{"formula": "BaRhAl6", "sg": "P4/mmm", "case": "neutral Al-on-Rh antisite, 32-atom cell, from the pure elements", "xc": "HSE06", "remark": "doubtful: it includes the strain energy of another functional's geometry", "formation energy E_f [eV]": 2.41}
{"formula": "fcc copper", "case": "substitutional cadmium (CdCu), 1 in 27", "xc": "HSE06", "remark": "doubtful: it includes the strain energy of another functional's geometry", "ΔE_sub [eV]": 0.25}